Calculated properties

formula, symmetry, method, conduction-band effective mass [m_e]
BaRu2O6, P-31m, r2SCAN, 8.00
Na2BaSi4, Ima2, r2SCAN, 0.88
Ba5Al3F19, I4/m, r2SCAN, 0.67
AmB4O7, Pmn21, r2SCAN, 1.00